First-principles data

compound	symmetry	system	theory	low-frequency dielectric constant	measured
trigonal CsScCdCl6	No. 149	-	DFT (PBEsol)	7	-
rhombohedral Ag2InBiCl6	No. 146	constrained to the Na2InBiCl6 lattice	r2SCAN meta-GGA	22	-
tetragonal yttrium niobate	No. 88	-	r2SCAN+D3(BJ)	19	-
orthorhombic HfSn2GeO8	No. 44	-	DFT (PBEsol)	17	-
monoclinic Zr2GeSiO8	No. 12	-	r2SCAN meta-GGA	27	-
orthorhombic TiSi3C4	No. 25	-0.5% isotropic strain within the (001) plane	DFT (PBEsol)	15	-
cubic Mg4SiGeO8	No. 216	-	r2SCAN+D3(BJ)-ATM	8	-
tetragonal Li2AgAsS4	No. 121	-	DFT (PBEsol)	9	-
C	Fd-3m	+3.38% shear strain between [001] and [110]	DFT-LDA	6	unstrained C (cubic, Fd-3m): static permittivity = 5.7
cubic AcSeCl	No. 216	-	DFT (PBEsol)	13	-
monoclinic Sc2TiSnO7	No. 8	-	DFT (PBEsol)	12	-
Al2SSe2	Cc	+2% biaxial strain in the (010) plane	r2SCAN+D3(BJ)	8	-